First-principles data

r²SCAN predicts that monoclinic TiTa5C3(110) in C2/m, monoclinic (Ta-terminated, with Ta, 2 C, Ta, Ta and Ti beneath) has an isotropic part of the surface stress tensor (positive for tension) of 1.7 N/m.
r²SCAN predicts that orthorhombic MgZrZn3(021) in Cmcm, orthorhombic (terminated by a half-occupied layer of Zn, with Mg beneath) has an isotropic part of the surface stress tensor (positive for tension) of 0.9 N/m.
r²SCAN gives tetragonal LaNiSb2(001) in P4/nmm, tetragonal (terminated by a half-occupied layer of Sb, with La beneath) an isotropic part of the surface stress tensor (positive for tension) of 0.3 N/m.
r²SCAN gives tetragonal Ba2PdO2F2(103) in I4/mmm, tetragonal (terminated by a half-occupied layer of O, with F beneath) an isotropic part of the surface stress tensor (positive for tension) of 0.8 N/m.
r²SCAN predicts that trigonal SrMg2P2(10-11) in P-3m1, trigonal (Mg-terminated, with P beneath) has an isotropic part of the surface stress tensor (positive for tension) of 0.6 N/m.
r²SCAN gives zeta phase FeZn13(100) (Zn-terminated, with 2 Zn beneath) an isotropic part of the surface stress tensor (positive for tension) of 2.5 N/m.
r2SCAN+rVV10 predicts that tetragonal Sc5Sb4Te(100) in I4/m, tetragonal (ScSb-terminated, with ScSb and ScTe beneath) has an isotropic part of the surface stress tensor (positive for tension) of 1.0 N/m.
r²SCAN predicts that monoclinic Ba2Ag(PO4)2(001) in C2/m, monoclinic (O-terminated, with O and Ba beneath) has an isotropic part of the surface stress tensor (positive for tension) of 0.8 N/m.
r²SCAN predicts that rocksalt ThC(110) in Fm-3m, cubic (terminated by a half-occupied layer of ThC, with ThC beneath) has an isotropic part of the surface stress tensor (positive for tension) of 1.1 N/m.
r²SCAN predicts that orthorhombic Y6Co2Zn(011) in Immm, orthorhombic (terminated by a half-occupied layer of Zn, with Y beneath) has an isotropic part of the surface stress tensor (positive for tension) of 0.9 N/m.
r²SCAN predicts that marcasite FeTe2(010) (Te-terminated, with Fe beneath) has an isotropic part of the surface stress tensor (positive for tension) of 0.7 N/m.
r²SCAN gives the (110) surface of Zr5Ga in Cmmm (ending in half a plane of Zr over Zr and Zr) an isotropic part of the surface stress tensor (positive for tension) of 2.4 N/m.
r2SCAN+U gives orthorhombic ZnV3O8(110) in Iba2, orthorhombic (O-terminated, with O and 2 O beneath) an isotropic part of the surface stress tensor (positive for tension) of 3.6 N/m.
r2SCAN+rVV10 gives the (010) surface of CsTmCdTe3 in Cmcm (ending in half a plane of Cs over 2 Te) (remark: 4f levels left out) an isotropic part of the surface stress tensor (positive for tension) of 0.0 N/m.
r²SCAN predicts that the (111) surface of ScPt2In in Fm-3m (ending in half a plane of In over Pt) has an isotropic part of the surface stress tensor (positive for tension) of 1.4 N/m.
r²SCAN predicts that tetragonal Tb2Ni2Sn(100) in P4/mbm, tetragonal (Tb-terminated, with Ni beneath) has an isotropic part of the surface stress tensor (positive for tension) of 1.1 N/m.